We ran PBEsol+D3(BJ) on In₄NP₂As (#121) (remark: doubtful: it includes the strain energy of another functional's geometry) and found that its energy relative to the Pmm2 ordering with 29% unlike pairs is -24.39 meV/atom.